## CsRb2LaF6 in C2/m
vdW-DF3-opt1 results
effective mass of electrons: 0.54 m_e

## Sc4InAl2N7 in Cm, neutral V_{Sc} center (site 4 of 4), 42-atom cell, from the pure elements
OFR2 results
remark: doubtful: it includes the strain energy of another functional's geometry
defect formation energy: 8.7 eV

## SrPd2InSi in P4/nmm, neutral Pd interstitial, 30-atom cell
rev-vdW-DF2 results
density of states within about 0.4 eV of the Fermi energy: 0.503 states/eV per atom

## Cr2Mn in P-3m1, (11-20) facet, 9.8 Å film
HISS results
remark: doubtful: it includes the strain energy of another functional's geometry
surface energy σ: 3.9 J m-2